Calculated properties

Q: What does PBE0-D3(BJ)//ωB97X-D3(BJ) (ωB97X-V for some structures) give for the gas-phase WH2(O)F2 + AlH3 ligand-exchange product complex before dissociation into WH3(O)F and AlH2F (singlet) (remark: not checked against measurements)?
A: The enthalpy at 298 K relative to the separated reactants is -239.3 kJ/mol.

Task: estimate the rev-vdW-DF2 result for the band of the C-C stretch of CH3 bonded to C (one mode per cell) at the reacting site after the step O-MoCl4* + AlEt3 → O-MoEtCl3* + AlEt2Cl (earlier: MoCl5 binds at O-H and loses Cl as HCl) on OH-terminated α-cristobalite SiO2(101) with 4.9 single Si-OH groups per nm² (1.6 nm² cell) (remark: not checked against measurements; the product may have lower forms).
Answer: infrared intensity (per cell, field normal to the surface) 3.7 km/mol

Q: What does r2SCAN on r2SCAN+rVV10 geometries give for 2H-WS2 (space group P63/mmc) with Ru replacing 4.17% of the W atoms (7.7×10²⁰ cm⁻³) (bulk layered crystal, periodic array of neutral dopants, at the undoped r2SCAN+rVV10 lattice, site symmetry mm2, no spin-orbit coupling) (remark: not checked against measurements; another form is close in energy, and other methods may prefer it; the valence band edge is ill-defined)?
A: The calculated mean energy of the second-lowest impurity band in the gap (above the valence band edge) is 0.97 eV, the calculated bottom of the second-lowest impurity band in the gap (above the valence band edge) is 0.79 eV, the calculated top of the second-lowest impurity band in the gap (above the valence band edge) is 1.05 eV, the filling of the second-lowest impurity band in the gap is 0.0 %, the share on Ru of the second-lowest impurity band in the gap is 26 % and the share on Ru's neighbors of the second-lowest impurity band in the gap is 14 %.

Q: What does PBE0-D3(BJ) on r2SCAN+rVV10 geometries give for the reaction Al-O + HF → Al-F + H-O of one molecule with one Al-O bond in LaAlO3 glass (at one 1.77 Å bond picked as typical, with the attacked Al bonded to 4 O, and the leaving O to 1 Al and 3 La at angles of 98°, 101° and 139° to the bond) (remark: the same calculation in r2SCAN+rVV10 missed its lab check on reaction energies; a learned potential made the glass; other bonds change too; the search is unsure in glasses with a metal; the molecule falls apart with no barrier; the attacked bond doesn't fully break; includes a lasting rearrangement of the glass)?
A: The reaction energy (from the free gas and the empty glass, negative if favourable) is -0.19 eV.

Task: estimate the r2SCAN+rVV10 result for a free-standing α-Al2O3(11-20) slab (corundum, R-3c) with 6 cation layers (indexed on a 4.8 × 4.8 × 13.0 Å cell, with 1 × (O replaced by 2 Cl) on each face per 36 Å² cell) (remark: not checked against measurements).
Answer: effective coordination number in cation layer 1 (counted from the surface, mean of both faces) 4.7, effective coordination number in cation layer 2 (counted from the surface, mean of both faces) 5.5 and effective coordination number in cation layer 3 (counted from the surface, mean of both faces) 5.8

Task: estimate the HSE06 result for a defect pair of a substitutional Ga impurity at the Hf site and a substitutional La impurity at the Zr site (GaHf–LaZr) in ordered Hf0.5Zr0.5O2 in Pc (polar orthorhombic phase, Hf and Zr in alternate (001) planes, charge -1, spin 1/2, about C1 symmetry, nucleus: Zr with 7 O at 2.05 to 2.30 Å, 2.15 Å from the atom with the most spin) (remark: this charge is never the stable one; the isotropic part is numerically unsure by about 3 MHz; the isotropic part lacks core polarization).
Answer: principal ⁹¹Zr hyperfine value (smallest in size) 13.7 MHz, principal ⁹¹Zr hyperfine value (middle in size) 14.8 MHz and principal ⁹¹Zr hyperfine value (largest in size) 15.3 MHz

Q: What does ωB97X-D3(BJ) give for the gas-phase proton-transfer reaction SiH(CH3)3 + CH3CH2OH → SiH(CH3)2(OCH2CH3) + CH4?
A: The Si-C distance (reacting bond in the first reactant) is 1.87 Å, the Si-C Mayer bond order (reacting bond in the first reactant) is 1.11, the Hirshfeld charge on the Si in the first reactant is 0.36 e, the H-O distance (reacting bond in the second reactant) is 0.96 Å and the H-O Mayer bond order (reacting bond in the second reactant) is 0.98.

Task: estimate the r2SCAN result for a substitutional Pd dopant (PdC) in diamond (C) (net spin 2 μB at charge 0 and 3 μB at charge -1) (remark: the spin is unsure; such energies were too low in their lab check).
Answer: vertical emission energy if radiative (electron capture at charge 0) 1.18 eV, vertical photoionization energy (electron release from charge -1) 1.55 eV, vertical emission energy if radiative (hole capture at charge -1) 2.80 eV and vertical photoionization energy (hole release from charge 0) 3.17 eV

Q: What does HSE06 give for a defect pair of a substitutional S dopant and N at an interstitial site (S_Si–N_i) in c-Si (charge 0, spin 1/2, about Cs symmetry, nucleus: Si with 1 S at 2.30 Å and 3 Si at 2.34 to 2.35 Å, 3.9 Å from the atom with the most spin) (remark: the cell is far too small for this state)?
A: The net spin on the atom (in its Voronoi cell) is 0.073 electrons, the net s spin on the atom (in its PAW sphere) is 0.003 electrons, the net p spin on the atom (in its PAW sphere) is 0.021 electrons and the net d spin on the atom (in its PAW sphere) is 0.001 electrons.

Q: What does r2SCAN give for an O atom (bonded to 3 Ga; 3.20 Å from the defect) at interstitial H (charge +1; as a hydroxyl; nearest metals Ga at 2.4 Å, Ga at 2.7 Å, In at 2.8 Å, In at 2.8 Å and In at 2.8 Å) in non-crystalline In-Ga oxide of metal composition In:Ga = 1:1 (remark: not checked against measurements; a learned potential made the glass; without the cell's charged background, about 0.2 eV higher per unit of positive charge; with the core hole its sign may differ)?
A: The initial-state O 1s binding-energy shift (relative to its element's mean in the defect-free film) is 0.39 eV and the initial-state O 1s binding-energy shift (relative to the same atom without the defect) is -0.01 eV.

Q: What does rev-vdW-DF2//r2SCAN+rVV10 give for a neutral Te atom on Si's site in H/Si(111) (1.15 nm² cell) (remark: r2SCAN+rVV10 missed its lab check)?
A: The segregation energy from the eighth atomic layer to the top atomic layer (negative if favourable) is 0.94 eV, the segregation energy from the eighth atomic layer to the fourth atomic layer (negative if favourable) is 0.02 eV and the segregation energy from the eighth atomic layer to the top atomic layer, with that site's H gone to the gas as ½ H2 (negative if favourable) is -1.46 eV.

Q: What does r2SCAN+rVV10//rev-vdW-DF2 give for cyclo[C(CHCH2)CCHCHCH](ads) on NiAl(100), Al-terminated (remark: the same calculation in rev-vdW-DF2 missed its lab check)?
A: The formation energy (against CH4(g) and H2(g)) is 6.81 eV.

Task: estimate the TASK result for interstitial H near the HfSiO4/Si(001) interface (7.9 Å into the Si from interface 2, the lower (001) face of Si against HfSiO4, bonded to 2 Si at charge +1, bonded to 1 Si at charge -1) (remark: one site in one model; the same calculation in HSE06 missed its lab check).
Answer: effective correlation energy U (charge 0) 0.00 eV

Q: What does rev-vdW-DF2 give for the decomposition of surface-bound HCHO to surface-bound HCO and H on Rh(111) with 9.9 coadsorbed CO per nm² (1.01 nm² cell) (remark: this method missed its lab check on clean surfaces' barriers; the barrier may be too high, as the path starts above the reactants' lowest state; any barrier to entering the layer is left out)?
A: The energy of the transition state relative to the gas-phase reactant is -0.23 eV.

Task: estimate the r2SCAN result for an extra Mo atom in amorphous La2Si2O7 (mean over cells' lowest sites) (remark: not checked against measurements; a learned potential made the glass).
Answer: transition level above valence band (+5/+4) 1.95 eV, transition level above valence band (+4/+3) 2.82 eV, transition level above valence band (+3/+2) 3.31 eV and transition level above valence band (+2/0) 3.58 eV

Task: estimate the HSE06 on r2SCAN geometries result for an O atom (bonded to 4 Zn; 3.54 Å from the defect) (the higher in coupling of 2 such) at interstitial H (charge +1; as a hydroxyl; nearest metals Zn at 2.3 Å, Zn at 2.3 Å, Zn at 2.6 Å, Zn at 2.6 Å and Zn at 2.7 Å) in non-crystalline In-Zn oxide of metal composition In:Zn = 1:5 (remark: such values missed their lab check; a learned potential made the glass).
Answer: quadrupole coupling C_Q of ¹⁷O 2.80 MHz

Task: estimate the DD-PBE0 on HSE06 geometries result for a substitutional Sr impurity at the Al site (SrAl) in wurtzite AlN (charge +1, spin 1, about Cs symmetry, nucleus: Al with 4 N at 1.87 to 1.90 Å, 4.51 Å from the atom with the most spin, mean of 2 alike) (remark: the isotropic part lacks core polarization).
Answer: isotropic ²⁷Al hyperfine coupling a 1.93 MHz and axial ²⁷Al hyperfine coupling b (A∥ = a + 2b) 0.81 MHz

Task: estimate the RPBE on r2SCAN geometries result for Mn on Ir's site in IrSi in Pnma (remark: not checked against measurements).
Answer: solution energy (against bulk Mn and bulk Ir) 0.47 eV

Task: estimate the collision-limit rate theory on r2SCAN-D4//ωB97X-D3(BJ) result for the ligand-exchange reaction Co(tmeda)Cl2(g) + AlH(CH3)2(g) → CoH(tmeda)Cl(g) + Al(CH3)2Cl(g) (tmeda: tetramethylethylenediamine) (remark: not checked against measurements; no saddle was found, and the real rate may be far lower).
Answer: log10 of an upper bound on the rate constant in cm³ molecule⁻¹ s⁻¹ (100 °C, high-pressure limit) -9.8, log10 of an upper bound on the rate constant in cm³ molecule⁻¹ s⁻¹ (200 °C, high-pressure limit) -9.7, log10 of an upper bound on the rate constant in cm³ molecule⁻¹ s⁻¹ (300 °C, high-pressure limit) -9.6 and log10 of an upper bound on the rate constant in cm³ molecule⁻¹ s⁻¹ (400 °C, high-pressure limit) -9.5

Q: What does r2SCAN give for an O atom (bonded to 3 In and 1 Ga; 3.96 Å from the defect) at an O vacancy holding one H (charge +1; as H on metal; the missing O was bonded to 1 In, 1 Ga and 1 Zn; nearest metals Ga at 1.7 Å, In at 2.0 Å, Zn at 3.2 Å, Ga at 3.2 Å and In at 3.7 Å) in amorphous In-Ga-Zn oxide (In:Ga:Zn = 3:2:1) (remark: not checked against measurements; a learned potential made the glass; includes a lasting rearrangement of the glass; without the cell's charged background, about 0.2 eV higher per unit of positive charge; with the core hole its sign may differ)?
A: The initial-state O 1s binding-energy shift (relative to its element's mean in the defect-free film) is 0.01 eV and the initial-state O 1s binding-energy shift (relative to the same atom without the defect) is -0.23 eV.

Q: What does r2SCAN+rVV10 give for the reaction Sr* + F* + Ga(NMe2)3(g) → Sr(NMe2)* + GaF(NMe2)2(g) at a top Sr atom (originally bonded to 7 F) on SrF2(111) (1.29 nm² cell) (remark: not checked against measurements)?
A: The reaction energy of the ligand's uptake is 1.49 eV.

Task: estimate the r2SCAN molecular dynamics result for a primary Mo recoil in MoS2 (2H polytype, bonded to 6 S, 150-atom cell at 0 K, at r2SCAN+rVV10's lattice, kicked about 3° off the line of one of its bonds, away from that neighbour, 42° from pointing at a bonded neighbour, 47° from the c axis, on a line that passes 1.3 Å from the S atom 3.8 Å ahead, one trajectory after a recoil of 27.1 eV).
Answer: number of vacant Mo sites left 1, number of vacant S sites left 0.00, number of atoms left out of place (interstitial, shifted or on another element's site) 1, number of atoms that took a like atom's site 0.00 and final distance of the struck atom from its site 3.0 Å

Task: estimate the PBEsol result for the band of the antisymmetric N-C stretch of CH3 bonded to N (mixed with the rock of CH3 bonded to N; one mode per cell) at the reacting site before the step O-H* + O-SiMe2(NMe2)* → (O)2SiMe2* + HNMe2 (earlier: SiMe2(NMe2)2 binds at O-H and loses NMe2 as HNMe2) on amorphous InGaZnO4 with 6.9 OH per nm² (1.2 nm² cell) (remark: one small patch, and a learned potential made the glass).
Answer: mean length of the stretching bonds 1.465 Å

Task: estimate the PBE0-D3(BJ)//ωB97X-D3(BJ) result for an intermediate in the gas-phase ligand-exchange reaction Ni(CH3)Cl + Al(CH3)3 → Ni(CH3)2 + Al(CH3)2Cl (triplet, with both the old and the new bonds) (remark: not checked against measurements).
Answer: enthalpy at 298 K relative to the separated reactants -128.6 kJ/mol

Task: estimate the r2SCAN+rVV10 result for the etch step PF3(g) → F (on 1 Ge) + PF2 (on 1 O) (PF3 breaking its P-F bond) on clean rutile GeO2(110) surface (1.07 nm² cell) (remark: sensitive to the slab's thickness; charges from the smooth valence density).
Answer: total Bader charge of the atoms that came from the gas (at the transition state) -0.02 e and total Bader charge of the atoms that came from the gas (with the products adsorbed) 0.06 e

Task: estimate the transition-state theory with Eckart tunneling on PW6B95-D3(BJ)//ωB97X-D3(BJ) result for the gas-phase protolysis WH2Cp2 + (CH3)3CNH2 → WH((CH3)3CNH)Cp2 + H2 (remark: the same calculation in ωB97M-V missed its lab check on rates).
Answer: log10 of the rate constant in cm³ molecule⁻¹ s⁻¹ (100 °C, high-pressure limit) -52.8, log10 of the rate constant in cm³ molecule⁻¹ s⁻¹ (200 °C, high-pressure limit) -44.9, log10 of the rate constant in cm³ molecule⁻¹ s⁻¹ (300 °C, high-pressure limit) -39.7 and log10 of the rate constant in cm³ molecule⁻¹ s⁻¹ (400 °C, high-pressure limit) -36.0

Q: What does binary-encounter-Bethe (BEB) theory on G0W0 levels//ωB97X-D3(BJ) give for gaseous Si(NCO) (name: (isocyanato)silicon) (remark: not checked against measurements)?
A: The total electron-impact ionization cross section at 8 eV is 0.147 Å², the total electron-impact ionization cross section at 10 eV is 0.535 Å², the total electron-impact ionization cross section at 12 eV is 0.887 Å², the total electron-impact ionization cross section at 15 eV is 1.93 Å², the total electron-impact ionization cross section at 20 eV is 3.63 Å² and the total electron-impact ionization cross section at 30 eV is 6.04 Å².

Q: What does rev-vdW-DF2 give for an ordered monolayer of the phosphonic acid C4H11O3P (R-PO(OH)2 → RPO3* + H2, R = butyl) on (111) face of bare silver (3.97 molecules per nm², 2 per cell)?
A: The number of gauche bonds in the tails is 0 per cell, the mean number of bonds to the surface is 5 per molecule and the mean bond length from the molecule's O to the surface's Ag is 2.32 Å.

Q: What does r2SCAN give for an N vacancy with added H near the interface of Si3N4 on the polar faces of GaN (1.4 Å into the amorphous Si3N4 from interface 2, the N face, (000-1), of GaN against Si3N4) (remark: one site in one model; shallow levels aren't counted; the passivant doesn't stay bonded at the defect; its depth differs with its charge)?
A: The stable charge with the Fermi level at the VBM of GaN is 2 e and the stable charge with the Fermi level at the CBM of GaN is 0.00 e.

Q: What does r2SCAN molecular dynamics give for a primary N recoil in GaN in P63mc (wurtzite structure, bonded to 4 Ga, 192-atom cell at 0 K, kicked along [0.45 -1 0.55 0.56], 32° from pointing at a bonded neighbour, on a line that passes 1.0 Å from the Ga atom 1.6 Å ahead, one trajectory after a recoil of 15.7 eV)?
A: The number of vacant Ga sites left is 0.00, the number of vacant N sites left is 1, the number of atoms left out of place (interstitial, shifted or on another element's site) is 2, the number of atoms that took a like atom's site is 0.00 and the final distance of the struck atom from its site is 2.3 Å.

Task: estimate the rev-vdW-DF2 result for the reaction Ir(EtCp)(cod)* + O* → Ir(EtCp)* + cyclo[CH(O)CH2CH2CHCHCH2CH2CH]* on Ir(211) precovered with 7.7 O per nm² (1.82 nm² cell, cod: 1,5-cyclooctadiene) (remark: this method missed its lab check on clean surfaces' barriers; the path may rise further; only an estimate, as no saddle converged; further bonds break past the saddle).
Answer: activation barrier from the separately adsorbed reactants 3.05 eV

Q: What does HSE06 on r2SCAN geometries give for an O atom (bonded to 3 Ga; 3.50 Å from the defect) at an O vacancy (charge +2; the missing O was bonded to 3 Ga; nearest metals Ga at 1.8 Å, Ga at 2.5 Å, Ga at 2.5 Å, Ga at 2.5 Å and Ga at 3.1 Å) in amorphous Ga2O3 (remark: such values missed their lab check; a learned potential made the glass; includes a lasting rearrangement of the glass)?
A: The quadrupole coupling C_Q of ¹⁷O is 4.34 MHz.